| formula | symmetry | method | result |
|---|---|---|---|
| Sr4Pt3Ga | Pmm2, No. 25 | r²SCAN | V/N 27.7 Å³ per atom |
| Ti5Mn4Au | P4/mmm, No. 123 | r²SCAN | net spin moment with SOC 2.17 μB per formula unit |
| Na2LiNp3S6 | C2/m, No. 12 | HSE | theoretical Eg (direct) 1.65 eV |
| Ba2Pt4GaSn3 | P-4m2 | r²SCAN | V/N 23.6 Å³ per atom |
| SrLaPd2P2 | P63/mmc, No. 194 | r²SCAN | V/N 21.6 Å³ per atom |
| Rb2Na2PaSe4 | C2/m, No. 12 | r²SCAN+rVV10 | net spin moment 0.00 μ_B/atom |
| Y2Ni2Ag | Cmmm, No. 65 | r²SCAN | interband contribution to ε2 at 3 eV 11; interband contribution to ε2 at 5 eV 4.5 |
| ScNi2IrB | P4/mmm, No. 123 | r²SCAN | abs(CQ) for Ni 8.29 MHz; highest nuclear quadrupole resonance frequency of nickel 4.20 MHz; electric field gradient Vzz at B -0.49 ×10²¹ V/m²; EFG asymmetry parameter η at the B site 0.00; abs(CQ) for B 0.480 MHz; highest nuclear quadrupole resonance frequency of boron 0.240 MHz |
| HfZrTiPd4As4 | Pm, No. 6 | r²SCAN | stiffness matrix element C44 55.1 GPa; stiffness matrix element C55 51.4 GPa; stiffness matrix element C66 69.5 GPa; stiffness matrix element C15 -1.5 GPa; stiffness matrix element C25 3.4 GPa; stiffness matrix element C35 5.1 GPa |
| La6CN2 | C2/m, No. 12 | r²SCAN+rVV10 | 5d orbital population per La atom (occupied states) 1.9; barycentre of the filled part of the La 5d band referenced to the Fermi energy -1.82 eV; 4f orbital population per La atom (occupied states) 0.2; barycentre of the filled part of the La 4f band referenced to the Fermi energy -1.97 eV; 2p orbital population per C atom (occupied states) 2.9; barycentre of the filled part of the C 2p band referenced to the Fermi energy -2.04 eV |
| RbGdSe2 | R-3m, No. 166 | r²SCAN+rVV10 shifted to the HSE06 gap | ordinary-ray index of refraction at a wavelength of 589 nm 2.49; real part of the refractive index for E ∥ c at 589 nm 2.33 |
| Dy5Ni2In4 | Pbam, No. 55 | r²SCAN | shear modulus G 39.6 GPa; elastic modulus 101 GPa; Poisson's ratio (μ) 0.27; mass density 9.11 g/cc; inverse volume compressibility 72.8 GPa; universal elastic anisotropy (AU) 0.48 |
| Li2ZnSiSe4 | I-4, No. 82 | r²SCAN+SOC | valence-band ΔSO 0.37 eV; magnitude of the valence-band spin splitting 0.00 meV; α (VB spin splitting) 0.09 eV Å; spin splitting of the conduction band 0.00 meV |
| Ca3LaIn2 | Pmc21, No. 26 | r²SCAN | density of states at the Fermi energy 0.82 per eV per atom |
| La6Pt5Au | C2/m, No. 12 | r²SCAN | perceptual lightness L* 91; a* -16; colour coordinate b* 62; C*ab 64 |
| TiAuZn | P-62m | r²SCAN | net spin moment with SOC 0.24 μB per formula unit |